Calculated properties

KAgO2 [Pmmm], temperature: 300 / Boltzmann equation in PET-MAD, on a structure that the potential relaxed and DFT didn't / wave-like tunneling fraction of κL at 300 K from the Boltzmann transport equation with a machine learning potential: 1.70 % / proportion of heat-carrying phonon scattering due to 4-phonon interactions at 300 K (Peierls-Boltzmann equation, machine-learning force field): 16.7 % / phonon MFP at 50% of cumulative κL at 300 K from the Boltzmann transport equation with an MLIP: 15.1 nm / lattice thermal conductivity along the a axis at 300 K from the Boltzmann transport equation with a machine learning interatomic potential: 3.04 W/mK / κL along b at 300 K (BTE, MLIP): 3.72 W/mK / lattice contribution to the c-axis thermal conductivity at 300 K from Boltzmann transport theory with a machine learning potential (MLP): 26.17 W/mK
CsKAs (cesium potassium arsenide) [P63/mmc, hexagonal] / r²SCAN+rVV10 / ΔEf: -0.5 eV/atom
MnAlSi (manganese aluminum silicide) [P4/nmm, tetragonal], (001)-oriented surface, non-spin-polarized / r2SCAN / surface formation energy: 1.8 J m⁻²
Cu3VO4 (copper vanadium oxide) [I-42m, tetragonal], temperature: 600, bands: hse06, doping: 21 / Boltzmann transport at a constant relaxation time (r²SCAN's bands fitted to HSE06's, with spin-orbit coupling) / n-type Seebeck coefficient S (CRTA, n = 10²¹ cm⁻³, T = 600 K): -133 uV/K / electron transport effective mass at 600 K and a carrier density of 10²¹ cm⁻³: 1.89 m₀ / complexity factor Nv*K* for n-type doping of 10²¹ carriers/cm³ at 600 K: 1.6 / n-type PF_max (600 K, τ = 10 fs): 26.2 μW/(cm K²) / (S²σ)_max for electron doping along the highest-PF axis (CRTA, τ = 10 fs, T = 600 K): 28.1 μW/(cm K²) / peak σS² along the most favorable axis relative to σS² along the least favorable axis at equal n-type doping (600 K): 1.3
SnSb2 (tin antimonide) [Cmmm, orthorhombic], (510)-oriented surface / r²SCAN+rVV10 / E_vac − EF: 4.2 eV
ordered Cs0.5Rb0.5IrTaO6 [Imm2, orthorhombic], temperature: 300 / Boltzmann equation in r²SCAN (remark: without scattering by spins) / orientationally averaged κ_lat at 300 K from r2SCAN: 2.39 W/mK / lowest directional κL at 300 K (r2SCAN, phonon BTE): 2.23 W/mK / ratio of κL in the most conductive direction to that in the least conductive at 300 K (Boltzmann transport, r²SCAN): 1.19
ordered Ge0.25Si0.75O2 [P3221, trigonal] / r2SCAN / ΔEf: -2.7 eV/atom
As4S3 [R3, rhombohedral] / r²SCAN+rVV10 / calculated energy gap: 2.2 eV
ferroelectric LiTaO3 [R3c] / r²SCAN with the gap of HSE06, with independent particles / extinction coefficient k of the film at 193 nm: 1.32 / film n at 193 nm: 2.91
Ga4O12Si3 [I-42d, tetragonal] / r2SCAN / elastic shear modulus: 93 GPa / Young's modulus of elasticity: 241 GPa
GaZr2NbO8 (gallium zirconium niobium oxide) [I-42m, tetragonal] / r2SCAN / electronic part of the relative permittivity at the r²SCAN level: 5.40
ZnBe3Te4 [P-43m] / r2SCAN / r2SCAN-BTE phonon thermal conductivity at 300 K, maximised over all directions: 24.37 W/mK
DyBiO4 (dysprosium bismuth oxide) [I41/a, tetragonal] / HSE06 / mass density: 9.20 g/cc / energy relative to competing phases: 22 meV atom⁻¹
BaGd2O4 [Pnma] / r²SCAN, with HSE06's ε∞ / wavenumber of the highest vibrational mode at the Brillouin zone center with TO–LO splitting: 571 cm^-1
ordered SrCa2Sn0.5Ge0.5S4 [Cm, monoclinic] / HSE06 / calculated energy gap: 1.5 eV
Co3RhO6 (cobalt rhodium oxide) [R3, rhombohedral] / r2SCAN / magnetization M: 0.0 Bohr magnetons per atom